{"formula": "ScF3(100) slab at its fivefold-coordinated site", "case": "top Sc atom (originally bonded to 5 F) carrying 3 acnac (the surface has 3 F fewer; acnac = 4-iminopent-2-en-2-olate), 1.62 nm^2 surface supercell", "xc": "r2SCAN+rVV10", "remark": "a state may be metastable; crowded by its periodic images; includes a rearrangement of the surface", "Sc Bader charge [e]": 2.15, "total ligand charge from Bader analysis [e]": -1.85, "displacement of the Sc atom away from the surface [angstrom]": 1.51, "minimum Sc-surface bond length [angstrom]": 1.99, "number of unbroken bonds between the Sc atom and the surface": 2}
{"formula": "orthorhombic Sb2Se3", "sg": "Pnma", "case": "Sc on Sb's site, on the 4c site with 5 Se neighbours at a mean 2.84 Å", "xc": "r2SCAN+rVV10", "Q_Bader(Sc), q = +2 [e]": 1.78, "Q_Bader(Sc), q = 0 [e]": 1.77}